Computed values

Q: What does LDA + Kubo-Greenwood on PBEsol geometries give for randomly placed Mn atoms on Ru sites in Ru in P63/mmc (12.0 per 100 lattice sites, begun with parallel moments, atoms at rest, averaged over directions) (remark: the extrapolation to zero broadening is over 20% unsure; functionals differ widely on it)?
A: The spin-up residual resistivity (spin parallel to the initial moments) is 6.0 μΩ·cm and the spin-down residual resistivity (spin antiparallel to the initial moments) is 6.0 μΩ·cm.